DFT results

Formula	Space group	Case	Theory	Remark	Result
Ni$_4$CuIn	F$\bar{4}$3m, no. 216	-	r2SCAN	-	N(E) within ~0.2 eV of E$_F$ 0.909 states/eV per atom; VRH shear modulus G 57.86 GPa; aggregate Young's modulus Y (VRH) 156.5 GPa; elastic constant C$_{11}$ 242.8 GPa; elastic constant C$_{12}$ 143.2 GPa; elastic constant C$_{44}$ 63.95 GPa
CrGaF$_6$	P$\bar{3}$, no. 147	-	MN15	-	maximum atom-resolved spin moment 2.905 Bohr magnetons
NbSn$_2$	Fddd, no. 70	ε$_{biax}$ = +1.6% in the (001) plane, all other strains zero	r2SCAN	-	N(E) within ~0.4 eV of E$_F$ 0.511 states/eV per atom; strain energy 8.206 meV atom⁻¹; avg. in-plane stress (+ = tension) 3.677 GPa
Ti3VSiC2	Cmcm	on the lattice of HfTi3SiC2	PBEsol	-	computed VBM–CBM gap 0.00 eV
Cd4ZnSe5	I-4	-	r2SCAN	-	hole eff. mass (directional harmonic avg.) 0.239 mₑ
Sc$_4$NbP$_5$	Immm, no. 71	-	PBEsol	-	N(E) within ~0.2 eV of E$_F$ 0.270 states/eV per atom
ordered ReSnS$_{3.5}$Se$_{0.5}$	P3m1, no. 156	-	r2SCAN+rVV10	-	N(E) within ~0.4 eV of E$_F$ 0.279 states/eV per atom; spin polarization around the Fermi energy -3.86 %; VRH shear modulus G 24.00 GPa; aggregate Young's modulus Y (VRH) 57.81 GPa; elastic constant C$_{11}$ 120.6 GPa; elastic constant C$_{12}$ 20.85 GPa
LuSiO	R$\bar{3}$m, no. 166	+1.12% shear, axes [11$\bar{2}$0] and [1$\bar{1}$00]	r2SCAN	-	hole eff. mass (directional harmonic avg.) 0.614 mₑ; strain energy 0.450 meV atom⁻¹; shear stress 0.795 GPa
SrAg$_4$Zn	P$\bar{6}$m2, no. 187	+2% (0001) biaxial strain	HSE06	-	strain energy 4.691 meV atom⁻¹; avg. in-plane stress (+ = tension) 1.371 GPa
Ag$_2$SrO$_2$	P$\bar{3}$m1, no. 164	-	BLYP	-	elastic constant C$_{33}$ 88.40 GPa; elastic constant C$_{44}$ 30.72 GPa; Hill-averaged Poisson ratio 0.334; isotropic aggregate V$_P$ 4.147 km s⁻¹; transverse wave speed c$_T$ in a polycrystalline solid 2.072 km s⁻¹; θ$_D$^el 267.1 K
C9Cl5N	P-1	-	rVV10	-	hole eff. mass (directional harmonic avg.) 2.219 mₑ; VRH shear modulus G 6.30 GPa; aggregate Young's modulus Y (VRH) 16.51 GPa; Hill-averaged Poisson ratio 0.311
ordered In$_{2.5}$Ga$_{0.5}$Se$_4$	I$\bar{4}$, no. 82	fixed In$_5$GaS$_8$ cell	WC	-	computed VBM–CBM gap 0.00 eV
ordered Hg$_{0.25}$Zn$_{0.75}$S$_{0.75}$Te$_{0.25}$	R3m, no. 160	-	LDA	doubtful: it includes the strain energy of another functional's geometry	E$_{form}$ -0.59 eV/atom
Y$_3$Fe$_2$B$_2$N$_3$	I4/mmm, no. 139	NSP calculation	r2SCAN	-	N(E) within ~0.2 eV of E$_F$ 0.446 states/eV per atom; E − E$_{FM}$ (reference started ferromagnetic) 432.0 meV per Fe atom
NbIr$_3$Ga$_2$	P4/mmm, no. 123	pressure: 5 GPa	r2SCAN+SOC	-	N(E) within ~0.2 eV of E$_F$ 0.266 states/eV per atom
MnO2	I4/m	-	r2SCAN	not the ground state	electron effective mass 2.12 mₑ
PbHg$_2$S$_2$Se	Cmc2$_1$, no. 36	-	PET-OMat-S (machine-learned potential)	-	VRH shear modulus G 6.53 GPa; aggregate Young's modulus Y (VRH) 18.54 GPa; Hill-averaged Poisson ratio 0.421; isotropic aggregate V$_P$ 2.655 km s⁻¹; transverse wave speed c$_T$ in a polycrystalline solid 0.983 km s⁻¹; θ$_D$^el 106.0 K
LaAgW$_2$O$_8$	I$\bar{4}$, no. 82	ε_[110] = +0.5%, uniaxial	MACE-MPA-0 (machine-learned potential)	-	strain energy 0.034 meV atom⁻¹; uniaxial stress (tension positive) 0.156 GPa
Pd3NiSn2Sb6	R-3	-	MACE-MPA-0 (machine-learned potential)	-	lowest optical phonon frequency at Γ (imaginary shown as negative) 44.56 cm-1
Pt$_3$Cu$_4$Sn	C2/m, no. 12	-	PET-OMat-S (machine-learned potential)	without LO-TO splitting	highest optical phonon frequency at Γ 211 cm-1
rhombohedral BaBiO3	R-3	-3% uniaxial strain along [0001]	PBEsol	-	strain energy 6.118 meV atom⁻¹; uniaxial stress (tension positive) -3.889 GPa
Pt$_5$Cd	Cmmm, no. 65	-	SevenNet-l3i5 (machine-learned potential)	without LO-TO splitting	highest optical phonon frequency at Γ 167 cm-1
Tb2O3	P-3m1	+2% biaxial strain in the (0001) plane, other dimensions held	r2SCAN	-	total magnetic moment per atom 2.40 Bohr magnetons per atom
C$_8$H$_{10}$N$_2$O$_6$	P1, no. 1	-	MS-B86bl	-	electron effective mass 6.18 mₑ